According to PBEsol on HSE06 geometries, a substitutional C impurity at the O site neighboring a substitutional Ge impurity at the Si site in alpha-quartz SiO2 (q = 0, S = 1, approximate C1 symmetry) (remark: such values missed their lab check; not corrected for spin contamination) has an axial ZFS DSS from the spin-spin interaction alone of 21899 MHz and a magnitude of the zero-field splitting parameter E (spin-spin contribution only) of 356 MHz.
At the PBE0-D3(BJ) level, gaseous SiCl3N(CH3)2 shows a dipole moment μ of 2.53 D, an energy of the highest occupied molecular orbital (HOMO) of -7.22 eV, a calculated frontier orbital energy gap of 6.89 eV, a vibrational zero-point energy of 233.0 kJ/mol and a S⦵ at 298 K of 412 J/(mol K).